Computed values

compound, symmetry, functional, drain-induced barrier lowering (DIBL) of the n-channel transistor [mV/V], longitudinal electron mobility μn in the channel [cm²/Vs], polar optical phonon scattering rate of channel electrons [per ps], inverse subthreshold slope of the n-channel FET [mV per decade]
PbSn2O6, #60, hybrid DFT (HSE06), 27, 366, 25.9, 65